r²SCAN+SOC gives Zn4Ag3Pt in P4/mmm, no. 123 a D(E) averaged from about 0.2 eV below to about 0.2 eV above E_F of 0.270 states/eV per atom.
WC gives InPd2Zr in Fm-3m, no. 225 a D(E) averaged from about 0.2 eV below to about 0.2 eV above E_F of 0.675 states/eV per atom and a ⟨v_F⟩ of 4.122 10⁵ m/s.
vdW-DF2 predicts that the (110) facet of CuCo3Nb2 in Ama2, no. 40 (8.5 Å thick film) has a D(E) averaged from about 0.2 eV below to about 0.2 eV above E_F of 1.506 states/eV per atom, a DOS spin polarization near E_F of -9.22 % and a max. atomic spin moment m_s of 1.196 μ_B.
HSE12s gives the (11-20) facet of GaTaHfC in P-3m1, no. 164 (7.9 Å thick film) a D(E) averaged from about 0.2 eV below to about 0.2 eV above E_F of 0.400 states/eV per atom.